First-principles data

HSE06 gives Pb2MgCl6 in P-3 a calculated lowest direct bandgap of 5.04 eV.
HSE06+D3 predicts that Ca2Hg5Cd5O12H2Cl2 in R3m, No. 160 has a calculated lowest direct bandgap of 2.40 eV and a calculated density of 7.09 g/cm³.
r2SCAN gives γ-Ca3P2O8 a calculated lowest direct bandgap of 6.30 eV.
HSE06 gives TiAlBiSrO6 in R3, No. 146 a calculated lowest direct bandgap of 3.93 eV and a calculated band gap with SOC of 3.45 eV.
HSE06 predicts that Cd4Te3S in I-42m has a calculated lowest direct bandgap of 1.56 eV and a calculated band gap with SOC of 1.33 eV.
HSE06 predicts that MgCs2I2Cl2 in I4/mmm, No. 139 has a calculated lowest direct bandgap of 4.50 eV.
HSE06 gives CsSiAsTe in P-1 a calculated lowest direct bandgap of 1.84 eV and a calculated band gap with SOC of 1.47 eV.
HSE06 gives the magnesium bismuth telluride Mg5Bi2Te2 in P-4m2, No. 115 a calculated lowest direct bandgap of 1.32 eV and a calculated band gap with SOC of 0.76 eV.
HSE06 predicts that BeSiP2 in I-42d, No. 122 has a calculated lowest direct bandgap of 1.85 eV, a calculated density of 2.48 g/cm³ and an energy above the lowest-energy combination of other phases of -148 meV atom⁻¹.
HSE06 predicts that Mg2Ti3O8 in P4332 has a calculated lowest direct bandgap of 5.27 eV.
HSE06 predicts that In2CdGeN4 in I-42m, No. 121 has a calculated lowest direct bandgap of 1.15 eV.
HSE06 predicts that SrB2O4 in Pbcn, No. 60 has a calculated lowest direct bandgap of 6.84 eV, a calculated band gap with SOC of 6.73 eV, a calculated density of 3.30 g/cm³ and an energy above the lowest-energy combination of other phases of 7 meV atom⁻¹.
HSE06 predicts that Na3Ga3As4O12 in I-43d has a calculated lowest direct bandgap of 5.47 eV.
SCAN predicts that Nb4CaSr3Si2O14 in P21, No. 4 has a calculated lowest direct bandgap of 1.48 eV.
HSE06 gives Sc3CH3F8 in Cm, No. 8 a calculated lowest direct bandgap of 4.76 eV.
HSE06 predicts that the hafnium vanadium oxide HfV4O12 in P21, No. 4 has a calculated lowest direct bandgap of 3.75 eV, a calculated density of 2.99 g/cm³ and an energy above the lowest-energy combination of other phases of 23 meV atom⁻¹.
HSE06 gives La2AlN3 in C2/c a calculated lowest direct bandgap of 2.62 eV and a calculated band gap with SOC of 2.57 eV.
HSE06 predicts that the bismuth oxide Bi2O3 in P-4, No. 81 has a calculated lowest direct bandgap of 0.74 eV. Experimentally, Bi2O3 (β, tetragonal, P-421c) has a band gap of 2.58 eV.
r²SCAN+rVV10 predicts that HgU2O16Se3 in P-1, No. 2 has a calculated lowest direct bandgap of 2.23 eV and a calculated band gap with SOC of 1.89 eV.
HSE06+D3 predicts that TlGaO2(OH)F·H2O in Cmc21 has a calculated lowest direct bandgap of 2.42 eV, a calculated band gap with SOC of 2.28 eV, a calculated density of 6.00 g/cm³ and an energy above the lowest-energy combination of other phases of 129 meV atom⁻¹.
HSE06 predicts that Al3AgAs2Te2 in P-4m2, No. 115 has a calculated lowest direct bandgap of 1.63 eV and a calculated band gap with SOC of 1.47 eV.
HSE06 predicts that SbPO4 in P21/m has a calculated lowest direct bandgap of 5.97 eV, a calculated density of 4.10 g/cm³ and an energy above the lowest-energy combination of other phases of -73 meV atom⁻¹. Experimentally, it has a density of 4.45 g/cm³ (X-ray density).
HSE06 predicts that Tl3TeO3F3 in R3m, No. 160 has a calculated lowest direct bandgap of 4.15 eV and a calculated band gap with SOC of 3.97 eV.
HSE06 predicts that the barium hafnium selenide Ba2HfSe4 in P42/ncm, No. 138 has a calculated lowest direct bandgap of 1.38 eV and a calculated band gap with SOC of 1.29 eV.